* Mn5Ge3 in P6_3/mcm, hexagonal: r2SCAN meta-GGA ΔHf -0.19 eV/atom
* magnesium orthotellurate (Mg3TeO6) in R-3, rhombohedral: r2SCAN meta-GGA bulk modulus B0 137 GPa
* HgIn2GeAs4 in I-4, tetragonal: r2SCAN meta-GGA shear modulus 29 GPa, Young's modulus (Y) 75 GPa
* Lu2NiO4 in Fd-3m, cubic: r²SCAN+U magnetic moment 0.00 Bohr magnetons per atom